[SevenNet-0 (machine-learned potential)] RbNaH2Cl4 (I422): formation energy per atom = -1.22 eV per atom
[r²SCAN+rVV10] Ni2GeS4 (I-42m) (remark: doubtful: a missing or small moment may come from starting with too little spin, or none): formation energy per atom = -0.40 eV per atom
[r2SCAN] MgSc2HfO6 (R-3): formation energy per atom = -3.56 eV per atom
[PBEsol] TiPt (P21/m): formation energy per atom = -0.95 eV per atom
[r²SCAN+D3(BJ)-ATM] CaTeO4 (P2/c): formation energy per atom = -1.98 eV per atom
[N12] beta-V2H (C2/m): formation energy per atom = -0.13 eV per atom
[r²SCAN+rVV10+SOC] PbGaAlS4 (P4/nbm): formation energy per atom = -0.98 eV per atom
[RPA@r²SCAN] Sr2PtSe (P4/mmm): formation energy per atom = -1.51 eV per atom
[HSE06] K3SH (Pm-3m): formation energy per atom = -0.68 eV per atom
[PET-OMAD-S (machine-learned potential)] Mg3BN3 (P4/mmm): formation energy per atom = -0.91 eV per atom
[r²SCAN+rVV10] ordered NbS1.5Se0.5 (Pm): formation energy per atom = -1.22 eV per atom
[PET-MAD-S 1.6 (machine-learned potential)] defect stannite ZnGa2Se4: formation energy per atom = -0.77 eV per atom
[AM05] BaMg2InGa (I4mm): formation energy per atom = -0.31 eV per atom
[r2SCAN] K3Au3P2 (R-3m): formation energy per atom = -0.58 eV per atom
[r²SCAN+rVV10] Cu3Ni4Ge2 (P-3m1): formation energy per atom = -0.14 eV per atom
[r²SCAN+D3(BJ)-ATM] Cs2CdTe2 (Ibam) (remark: doubtful: it includes the strain energy of another functional's geometry): formation energy per atom = -1.10 eV per atom